Simulation summary

Formula & Symmetry & Functional & E_form [eV atom⁻¹] \\
\hline
RbCeNiSe3 & Cmcm & r2SCAN+rVV10 & -1.41 \\
Zr3NiRh2Al3 intermetallic & P-62m, hexagonal & r2SCAN meta-GGA & -0.84 \\